{"formula": "monolayer CuBiP2Se6 in the CuInP2S6 structure", "case": "relaxed from a polar start, dipole up", "xc": "HSE06 on r2SCAN+rVV10 geometries", "remark": "not checked against measurements; another form is lower than the polar one", "valence band maximum relative to the vacuum above (at 0.50 of the way from Γ to M) [eV]": -6.028, "conduction band minimum relative to the vacuum above (at Γ) [eV]": -3.787}
{"formula": "Si3N4 with an overlayer of SiO2", "case": "N atom (bonded to 3 Si at 1.75 to 1.76 Å; 4.8 Å from the defect's centre; 5.0 Å into the amorphous Si3N4 from the other interface) at an N vacancy (charge -3; 6.2 Å into the amorphous Si3N4 from the interface) in a stack", "xc": "HSE06", "remark": "one small model of the interface; not converged with the cell's size", "intrinsic-atomic-orbital (IAO) charge of N (ground state) [e]": -1.11}